First-principles data

compound & space group & case & theory & remark & result \\
\hline
SiFI(ads) → SiF(ads) + I(ads) on NiSi(010) (Ni/Si termination, b < a < c) & - & - & rev-vdW-DF2 & this method missed its lab check & activation energy (E$_a$) relative to the adsorbed reactant state 0.22 eV \\
V_O near the a-Al$_2$O$_3$/bixbyite-In$_2$O$_3$(001) interface & - & 1.2 Å into the amorphous Al2O3 from interface 1, total charge +1, reaction: H in the O vacancy → the vacancy + H on a nearby anion & HISS & one path at one site in one model; may include a change elsewhere in the stack; not checked against measurements & forward energy barrier 1.50 eV; energy of the transition state relative to the final state 0.52 eV; reaction energy 0.98 eV \\
the gas-phase dissociative electron attachment e⁻ + ZrF4(thf) → ZrF4⁻ + THF & - & thf: tetrahydrofuran & r2SCAN-D4//ωB97X-D3(BJ) & not checked against measurements & reaction threshold energy from thermochemistry at 0 K 0.39 eV \\
free-standing single layer of 1T-SnS$_2$ with one adsorbed indium atom & - & - & r2SCAN+rVV10 & such values missed their lab check & (2+/1+) CTL above the VBM -0.64 eV; (2+/1+) CTL below the CBM 2.59 eV; (+2/+1) charge transition level relative to the vacuum level -7.75 eV \\
antipolar orthorhombic (Pbca) ZrO2 with Sn on 18.8% of the cation sites & - & stress-free, one quasi-random Zr26Sn6O64 cell & GGA-PBEsol & not checked against measurements & relative energy with respect to the ferroelectric Pca2_1 phase -5.2 meV per formula unit \\
gaseous Ta(iBu)Cl4 & - & - & PBE0-D3(BJ) & - & μ 1.90 D; E$_{HOMO}$ -8.40 eV; calculated HOMO-LUMO separation 5.25 eV; zero-point correction 332.3 kJ mol⁻¹; S°(298 K) 501 J/(mol K); harmonic vibrational frequency of the most intense IR band 360 1/cm \\
gas-phase reaction AlCl2(NHiPr) → AlHCl2 + HN=CMe2 & - & - & ωB97M(2)//PBE0-D3(BJ) & not checked against measurements & enthalpy change of the reaction at 298 K 171.4 kJ mol⁻¹ \\
CH$_3$C(C)NH$_2$ on Co(0001) & - & - & r2SCAN+rVV10//rev-vdW-DF2 & the same calculation in rev-vdW-DF2 missed its lab check & formation energy referenced to gas-phase CH$_4$, NH$_3$ and H$_2$ 3.20 eV \\
F on O's site in amorphous In-Zn oxide (In:Zn = 1:1) & - & at an O site originally bonded to Zn at 1.95 Å, In at 2.05 Å, In at 2.11 Å & r²SCAN & a learned potential made the glass; not checked against measurements; one site in one model; in a larger cell the conduction band may take its electrons; the ion has left its site, so it's more like an interstitial near a neutral vacancy & (1+/1−) CTL below the CBM -1.07 eV \\
TaP (tantalum phosphide) & I4$_1$md, No. 109 & suspended 0.65 nm diameter [110]-oriented nanowire, 10 atoms per unit cell, composition Ta$_5$P$_5$ & r²SCAN & - & bond deficit of the ideal cut normalised to the bulk bond count (r$_{cut}$ = 3.03 Å) 33 %; share of atoms with fewer nearest neighbours than in the bulk (ideal cut) 90 % \\
gas-phase dissociation Zr(NH2)2(NMe2)⁺ → Zr(NH2)2 + NMe2⁺ & - & - & ωB97M-V//ωB97X-D3(BJ) & not checked against measurements; a ground state's spin is unsure; spin-contaminated; the ion is taken intact, though it has a lower isomer & dissociation energy at 0 K 7.27 eV \\
anatase-structured TiO$_2$ & - & (001) film at +3% biaxial strain, space group P41212, the ideal anatase cell's axes a ≤ b & GGA-PBEsol & the same calculation in PBEsol on the r2SCAN+rVV10 structure missed its lab check & ε$_∞$ along a 6.70; ε$_∞$ along b 6.70; electronic (ion-clamped) permittivity along c 6.42 \\